When ordered Si0.5Ge0.5 (P21/m, #11) is calculated with PBE, the shortest distance from Si to its first shell of neighbours is 2.369 Å and the longest distance from Si to its first shell of neighbours is 2.438 Å.